Computed values

According to DFT (PBEsol), PbZnSSe (Pmm2) has a formation energy of -0.42 eV per atom. According to DFT (PBEsol), rocksalt rubidium bromide (#225) has a formation energy of -1.87 eV per atom. Experimentally, it has a formation enthalpy of -394.59 kJ/mol (298 K). At the DFT (PBEsol) level, HfN4Si2 (#160) shows a min. optical phonon freq. at Γ (imag. as negative) of 118.7 1/cm and an average high-frequency dielectric constant of 7.337. According to PBE+rVV10L, MnOsScV (#216) (remark: doubtful) has a formation energy of -0.19 eV per atom. At the DFT-LDA level, ilmenite CdSnO3 (R-3) (+3% uniaxial strain along [0001]) (remark: doubtful) shows a direction-averaged hole mass mh (harmonic mean) of 2.362 m0. At the DFT (PBE) level, Br2MoN2W (#187) shows an electronic density of states near the Fermi level (within about 0.2 eV) of 0.771 states/eV per atom. At the DFT-LDA level, MoSiC2 (P63mc) shows a bulk modulus B of 232 GPa. According to DFT (PBEsol), KLaO6Ru2 (#123) (under biaxial strain of -1% in the (100) plane) (remark: doubtful) has a maximum local spin moment of 0.000 μB.